With r2SCAN, we obtain for the (010) surface of Ga2Al3 (space group C2/m) (7.4 Å film) (remark: doubtful) a density of states within about 0.2 eV of the Fermi energy of 0.319 states/eV per atom.

With PBEsol+D3(BJ), we obtain for the (110) surface plane of chalcopyrite BeSnAs2 (thickness t = 4.0 Å) a calculated band gap E_g of 0.8 eV.

Calculations on the (100) surface plane of Re2SiGe (space group P21) (thickness t = 9.6 Å) with PBEsol+SOC yield an electron work function of 4.5 eV.

Calculations on a (10-10) film of Ta2C (about 8 Å thick) with PBE yield a density of states within about 0.2 eV of the Fermi energy of 0.836 states/eV per atom.

Calculations on a neutral In-on-As antisite (In_{As}) (site 3 of 4) in In2GaSbAs2 (space group P3m1) (48-atom supercell) with PBE yield an average outward movement of the atoms coordinating the defect site of 0.097 angstrom and a largest atomic shift in the host crystal of 0.128 angstrom.

Calculations on In3GaAlP5 (space group R3m) with PBEsol yield a m_h* (harmonic average over directions) of 0.186 mₑ, a Voigt–Reuss–Hill shear modulus of 37.20 GPa, a polycrystalline Young's modulus (Hill) of 95.33 GPa, a C11 of 128.0 GPa and a C12 of 47.08 GPa.

With LDA, we obtain for a two-dimensional structure of MoReS4 (space group Cm) (1 monolayer) an E_form of -0.8 eV/atom.

With PBEsol, we obtain for PtNiGe2 (space group Pmc21) a cell length a of 3.547 angstrom, a lattice parameter b of 5.966 angstrom, a lattice constant c of 5.533 angstrom, a volumetric mass density of 11.32 g cm⁻³, a mean distance to the closest neighbouring atom of 2.395 angstrom and a shortest nearest-neighbor distance of 2.378 angstrom.